LiAlP2 (space group C2221)
functional: r2SCANh
density: 2.24 g/cm³

K2NaNi3O6 (space group C2/m)
functional: r2SCAN+U
density: 4.65 g/cm³

KPd2As2 (space group I4/mmm)
functional: r2SCAN
density: 5.93 g/cm³
cohesive energy: 3.44 eV/atom
states at Fermi level: 0.489 per eV per atom

LiFeS2 (space group I222)
functional: r2SCAN
density: 2.46 g/cm³
energy above competing phases: 55 meV/atom
cohesive energy: 3.93 eV/atom

LaCuSeS (space group Pnma)
functional: PBE
density: 5.17 g/cm³
energy above competing phases: 37 meV/atom
cohesive energy: 4.73 eV/atom

RbLiSc2S4 (space group R-3m)
functional: r2SCAN+rVV10
density: 3.11 g/cm³
energy above competing phases: 7 meV/atom
cohesive energy: 4.92 eV/atom

Eu2PtAsCl (space group R3m)
functional: r2SCAN
density: 8.10 g/cm³
energy above competing phases: 61 meV/atom
cohesive energy: 4.51 eV/atom
states at Fermi level: 0.31 per eV per atom

Li3Ni2MoO6 (space group C2/m)
functional: r2SCAN+U
density: 4.98 g/cm³
energy above competing phases: 41 meV/atom

Heusler LuPd2Sn
functional: PBE
density: 11.05 g/cm³
energy above competing phases: -40 meV/atom
cohesive energy: 4.55 eV/atom
states at Fermi level: 0.43 per eV per atom

SrNiSi2 (space group Cmcm)
functional: r2SCAN
density: 4.61 g/cm³
cohesive energy: 4.47 eV/atom
states at Fermi level: 0.45 per eV per atom

Mn6Fe3Se10 (space group C222)
functional: r2SCAN
density: 4.58 g/cm³
energy above competing phases: 50 meV/atom
cohesive energy: 3.78 eV/atom
states at Fermi level: 0.17 per eV per atom

BaPb(BO3)2 (space group R-3)
functional: r2SCAN
density: 5.59 g/cm³
energy above competing phases: -9 meV/atom
cohesive energy: 5.75 eV/atom

Mn3O4 (manganese(II,III) oxide) (space group Cmmm)
functional: r2SCAN+U
density: 4.65 g/cm³
energy above competing phases: 111 meV/atom
experimental value: Mn3O4 (hausmannite, I41/amd): density = 4.86 g/cm³

RbNbB2O6 (space group Pmn21)
functional: r2SCAN
density: 3.49 g/cm³
energy above competing phases: -13 meV/atom
cohesive energy: 6.36 eV/atom

Ca3Pb (space group Pm-3m)
functional: r2SCAN
density: 4.25 g/cm³
energy above competing phases: 53 meV/atom
cohesive energy: 2.75 eV/atom
states at Fermi level: 0.07 per eV per atom

Tl2TeCl6 (space group Fd-3m)
functional: r2SCAN+rVV10
density: 1.64 g/cm³
energy above competing phases: 159 meV/atom
cohesive energy: 2.55 eV/atom